amorphous oxide with a metal composition of In:Ga:Zn = 5:1:6, Zn atom (bonded to 4 O; 2.78 Å from the defect) at an O vacancy with one H 2.5 Å away (charge -1; as H on metal; the missing O was bonded to 2 In and 2 Zn; the metals nearest to the vacant site are In at 1.6 Å, In at 1.9 Å, In at 2.5 Å, Zn at 2.5 Å and Zn at 2.8 Å) by r2SCAN (remark: such values missed their lab check; a learned potential made the glass; it may ionize in a larger cell; metals trap two of the electrons, and in HSE06 such forms are almost never as stable as charge +1; includes a lasting rearrangement of the glass) => ⁶⁷Zn quadrupole coupling C_Q (eQV_zz/h) 29.3 MHz, electric field gradient asymmetry parameter 0.79
α-cristobalite SiO₂(101) surface with 4.9 single silanol groups per nm², gain peak (mostly the antisymmetric Si-O stretch of O bonded to two Si) in the infrared difference spectrum (after less before, reacting groups only, field normal to the surface, 20 cm-1 line width) of the step O-SiMe3* + SiH(NMe2)3 → O-SiH(NMe2)2* + SiMe3(NMe2) (earlier: SiMe3(NMe2) binds at O-H and loses NMe2 as HNMe2), simulation cell of 1.6 nm² by r2SCAN+rVV10 (remark: not checked against measurements; the product may have lower forms) => increase in infrared intensity per cell (equivalent single line of the same height) 200 km/mol
CuAu-I ordered InGaAs₂ (space group No. 115), Ta on the Ga site, In and Ga in alternate (001) planes (the real alloy is mostly random), charge +2, atom: In with 4 As at 2.61 to 2.70 Å, 4.2 Å from the defect by r2SCAN ΔSCF (remark: such values missed their lab check, which had only other elements; one k-point can split like atoms by about 0.3 eV) => In 3d core-level shift relative to the perfect crystal 0.47 eV, initial-state component of the indium 3d XPS chemical shift, referenced to the defect-free host 0.50 eV, final-state term of the In 3d CLS (referenced to the defect-free bulk) -0.03 eV
hexagonal La2O3 (space group P-3m1), Br migration by the interstitial mechanism, path: the lowest for long-range travel within one plane, charge +1 by PBEsol (remark: not checked against measurements) => migration energy barrier 2.17 eV, volume of migration, defined as +∂E_m/∂p -5.5 Å3, strain derivative of the migration barrier for biaxial strain in the (001) plane (tensile positive) 62 meV/%, lowest (signed) strain coefficient of the migration energy among orientations, under uniaxial tension along [100] -69 meV/%, largest (most positive) strain coefficient of the migration energy among orientations, under uniaxial tension along [100] 92 meV/%